First-principles data

Task: estimate the WC result for Ba6 Mo1 O12 W1 (R3̄, No. 148) (remark: doubtful: it includes the strain energy of another functional's geometry).
Answer: energy of mixing from Ba3MoO6 and Ba3WO6 in the R-3 structure 1.091 meV/atom